r2SCAN meta-GGA predicts that a (001) slab of Mg<sub>4</sub>ScY<sub>5</sub> (P4/mmm) (Y-terminated, with Sc beneath) has a WF of 2.75 eV.
r2SCAN meta-GGA predicts that a (20-1) slab of Sc<sub>2</sub>Y (C2/m) (terminated by 2 Sc, with Y beneath) has a WF of 3.70 eV.
r2SCAN meta-GGA predicts that the (0001) surface of LaMg2 (P63/mmc) (ending in half a plane of La over 3 Mg) has a WF of 2.92 eV.
r2SCAN meta-GGA gives a (101) slab of Ruddlesden-Popper Cu<sub>2</sub>K<sub>3</sub>F<sub>7</sub> (F-terminated, with K and F beneath) a WF of 5.38 eV.
r2SCAN+rVV10 gives the (0001) surface of Tm6CoBi2 (P-62m) (ending in Tm3Co over Tm3Bi2) a WF of 3.02 eV.
r2SCAN meta-GGA gives the (100) surface of Zr2NbPd (P4/mmm) (ending in 2 Zr over NbPd) a WF of 3.38 eV.
r2SCAN meta-GGA gives the (10-11) surface of NiCu (P63/mmc) (ending in Cu over Ni) a WF of 4.79 eV.
r2SCAN meta-GGA gives the (100) surface of V2MoFe (Fm-3m) (ending in 2 V over MoFe) a WF of 3.55 eV.
r2SCAN meta-GGA gives the (11-20) surface of NaLi2Ru6O12 (P-6) (ending in O over O and O) a WF of 6.06 eV.
r2SCAN meta-GGA gives the (111) surface of Zr3Zn3C (Fd-3m) (ending in 3 Zr over ZnC3) a WF of 3.47 eV.
r2SCAN meta-GGA predicts that a (001) slab of Cu<sub>6</sub>Sr<sub>2</sub>P<sub>5</sub> (I4/mmm) (terminated by a half layer of Sr, with P beneath) has a WF of 2.00 eV.
r2SCAN meta-GGA gives a (110) slab of lacunar spinel Ta<sub>4</sub>GaSe<sub>8</sub> (terminated by 2 Se, with Ta beneath) a WF of 4.45 eV.
r2SCAN meta-GGA predicts that the (100) surface of Sr4Ti4O11 (Amm2) (ending in Ti2O3 over 2 O) has a WF of 3.03 eV.
r2SCAN meta-GGA gives a (001) slab of Ga<sub>3</sub>Ru<sub>2</sub>La<sub>2</sub> (P-1) (terminated by a half layer of Ga, with Ru beneath) a WF of 3.85 eV.
r2SCAN meta-GGA predicts that a (101) slab of CoNdGe<sub>3</sub> (I4mm) (Nd-terminated, with Ge beneath) has a WF of 2.45 eV.
r2SCAN meta-GGA predicts that a (10-10) slab of NiHf<sub>6</sub>Sb<sub>2</sub> (P-62m) (Hf-terminated, with Sb beneath) has a WF of 4.10 eV.
r2SCAN meta-GGA predicts that the (10-10) surface of Zr2TiC3 (P-3m1) (ending in C (out of ZrC) over Zr (out of ZrC) and TiC) has a WF of 4.80 eV.
r2SCAN meta-GGA gives a (110) slab of full-Heusler SnHfPd<sub>2</sub> (SnHfPd2-terminated, with SnHfPd2 beneath) a WF of 4.31 eV.
r2SCAN meta-GGA gives a (001) slab of La<sub>3</sub>Si<sub>2</sub> (P4/mbm) (terminated by 2 La, with LaSi<sub>2</sub> beneath) a WF of 3.01 eV.
r2SCAN meta-GGA predicts that a (11-21) slab of diiron silicide (P-62m) (terminated by 2 Si, with 2 Fe beneath) has a WF of 4.75 eV.
r2SCAN meta-GGA gives the (112) surface of Ti2Pt2GaBi (I-42d) (ending in half a plane of Ti over Ti and Pt) a WF of 3.43 eV.
r2SCAN meta-GGA predicts that a (110) slab of Ru<sub>3</sub>TiO<sub>8</sub> (Immm) (Ti-terminated, with O beneath) has a WF of 3.17 eV.
r2SCAN meta-GGA predicts that a (11-20) slab of Sn<sub>7</sub>Mg<sub>12</sub>Ba<sub>2</sub> (P-3) (terminated by a half layer of Ba<sub>2</sub>Sn, with Mg beneath) has a WF of 3.22 eV.
r2SCAN meta-GGA predicts that a (0001) slab of CuPdLa (P-6m2) (terminated by a half layer of La, with PdCu beneath) has a WF of 2.16 eV.